Simulation summary

DFT (PBEsol) gives Sc₄P₃N [Pm3̄m, cubic] a formation energy per atom of -1.4 eV per atom. TM predicts that InCuSeS [Cc, monoclinic] (remark: doubtful: it includes the strain energy of another functional's geometry) has a formation energy per atom of -0.4 eV per atom. MACE-MPA-0 (machine-learned potential) predicts that Zr4Ti2NbN7 [R-3m] has a formation energy per atom of -1.6 eV per atom. BEEF-vdW predicts that BaZnTiSe4 [P4/nbm] (remark: doubtful: it includes the strain energy of another functional's geometry) has a formation energy per atom of -1.3 eV per atom. MACE-MPA-0 (machine-learned potential) gives Ag₅CuAu₂ [I4/mmm, tetragonal] a formation energy per atom of 0.0 eV per atom. HSE06+D3(BJ) gives an ultrathin sheet of HfSeHBr [R3m, rhombohedral] (1 layer) (remark: doubtful: it includes the strain energy of another functional's geometry) a formation energy per atom of -1.2 eV per atom. DFT (r2SCAN) gives Al₃CuCo₃ [R3m, rhombohedral] (remark: doubtful: it includes the strain energy of another functional's geometry) a formation energy per atom of 0.0 eV per atom. GAM gives Mo₂VTi₂ [R3̄m, rhombohedral] (remark: doubtful: it includes the strain energy of another functional's geometry) a formation energy per atom of 0.0 eV per atom.